DFT results

MgSnO3 (R3c)
functional: r²SCAN
remark: doubtful: it includes the strain energy of another functional's geometry
total energy with respect to the R-3 configuration with 25% unlike-atom pairs: -2.452 meV per atom

Ga3AlN4 (Pmc21)
functional: GGA-PBE
d_max from N to its first coordination shell: 1.989 Å

Sc₃YB₂N₆ (Cm), (100)-plane biaxial strain: -2%
functional: LDA
electron band mass: 1.11 m0

SrCuSb (P6₃/mmc), uniaxial strain ∥ [0001]: +1%
functional: PET-MAD-S 1.6 (machine-learned potential)
volume per atom: 26.2 Å^3/atom